First-principles data

## NbN (Fm-3m), in shear on (110) along [001], other stresses relaxed
PBEsol results
remark: in r2SCAN the structure is unstable, or nearly so, even before it's strained
Cauchy shear stress at 1.4% shear strain: 0.98 GPa
Cauchy shear stress at 3.5% shear strain: 2.66 GPa
Cauchy shear stress at 7% shear strain: 6.00 GPa
Cauchy shear stress at 10.5% shear strain: 8.75 GPa
Cauchy shear stress at 14% shear strain: 10.8 GPa
Cauchy shear stress at 15.8% shear strain: 11.2 GPa

## MgSiO3 in non-crystalline form, one H2O molecule, energetically preferred site in one glass model, centered 2.45 Å from the nearest atom of the unperturbed network, closest approach H–O at 1.81 Å, guest at rest
r2SCAN+rVV10 results
remark: a learned potential made the glass; bonds of the glass change; for the intact gas, which may also react with the glass
harmonic wavenumber ν̃ of the highest-frequency guest mode in a rigid glass matrix: 3510 cm-1
ω_harm of the guest (2nd highest mode, fixed host): 3350 cm-1
harmonic vibrational frequency of the guest's 3rd highest mode with the glass atoms frozen: 1670 cm-1
4th highest guest harmonic frequency in the frozen-host approximation: 830 cm-1
5th highest guest harmonic frequency in the frozen-host approximation: 750 cm-1
6th highest guest harmonic frequency in the frozen-host approximation: 620 cm-1

## clean Rh(111), band of the antisymmetric Rh-Si stretch of SiH bonded to Cl and two Rh (one mode per cell) at the reacting site before the step SiH2Cl* → SiH2* + Cl* (earlier: SiH2Cl2 dissociates at its bond to Cl), 1.0 nm² per periodic cell
r2SCAN+rVV10 results
remark: not checked against measurements
infrared intensity per cell for polarization perpendicular to the surface: 0.2 km/mol

## luzonite-type Ga0.75Al0.25As, substitutional Si on the As site, chemically ordered alloy
DD-RSH-CAM results
remark: may be too deep; this method missed its lab check
ε(0/-1) − Ev: 0.30 eV
Ec − ε(0/-1): 1.59 eV

## amorphous In-Ga-Zn-O (In:Ga:Zn = 1:2:1), Ga atom (bonded to 5 O; 3.37 Å from the defect) at an O vacancy (charge +2; the missing O was bonded to 2 Ga and 2 Zn; nearest metals Ga at 2.1 Å, Zn at 2.2 Å, Zn at 2.5 Å, Ga at 2.6 Å and Ga at 3.4 Å)
r²SCAN results
remark: not checked against measurements; a learned potential made the glass; without the cell's charged background, about 0.2 eV higher per unit of positive charge; with the core hole its sign may differ
initial-state Ga 1s core-level binding energy shift relative to the Ga average in the defect-free film: 0.27 eV
Ga 1s BE shift (initial state only, same atom, defective minus pristine): 0.17 eV

## Lu-doped wurtzite GaN with Lu on 33.3% of cation sites, (0001) film, biaxial strain ε = +2%, one quasi-random cation arrangement in a Ga32Lu16N48 cell
LDA results
remark: not checked against measurements
thickness coupling coefficient kt²: 18.4 %

## OH-functionalized Si(111) surface with one group bonded to each top-layer Si, band of the torsion of OH bonded to Si (mixed with the Mo-Cl stretch of Cl bonded to Mo; the lower in wavenumber of 2 such; one mode per cell) at the reacting site after the step O-H* + MoO2Cl2 → O-MoO2Cl* + HCl, 1.2 nm² per periodic cell
r2SCAN+rVV10 results
remark: not checked against measurements; an idealized termination; the product may have lower forms
infrared intensity per cell for polarization perpendicular to the surface: 7.6 km/mol

## gaseous B(OiPr)2, name: diisopropoxoboron
binary-encounter-Bethe (BEB) theory on G0W0 levels//ωB97X-D3(BJ) results
remark: not checked against measurements
total electron ionization cross section at 8 eV: 0.0252 Å²
total electron ionization cross section at 10 eV: 0.257 Å²
total electron ionization cross section at 12 eV: 0.608 Å²
total electron ionization cross section at 15 eV: 2.39 Å²
total electron ionization cross section at 20 eV: 7.20 Å²
total electron ionization cross section at 30 eV: 14.6 Å²